Simulation summary

[anisotropic Eliashberg theory in PBEsol] CaDy4Zn5 [P4/mmm]: superconducting transition temperature from anisotropic Eliashberg theory = 2.9 K
[anisotropic Eliashberg theory in PBEsol] Ta2Te [P4/nmm]: superconducting transition temperature from anisotropic Eliashberg theory = 6.7 K
[anisotropic Eliashberg theory in PBEsol] Ti4GeN2 [Cmcm]: superconducting transition temperature from anisotropic Eliashberg theory = 0.0 K
[anisotropic Eliashberg theory in PBEsol] LaHg2 [P6/mmm]: superconducting transition temperature from anisotropic Eliashberg theory = 2.4 K
[anisotropic Eliashberg theory in PBEsol] Sc3Se2S2 [C2/m]: superconducting transition temperature from anisotropic Eliashberg theory = 0.0 K
[anisotropic Eliashberg theory in PBEsol] In2S [P-3m1]: superconducting transition temperature from anisotropic Eliashberg theory = 5.3 K
[anisotropic Eliashberg theory in PBEsol] Zr3Co3In [Cmcm]: superconducting transition temperature from anisotropic Eliashberg theory = 1.0 K
[anisotropic Eliashberg theory in PBEsol] Tb3ReB7 [Cmcm]: superconducting transition temperature from anisotropic Eliashberg theory = 3.9 K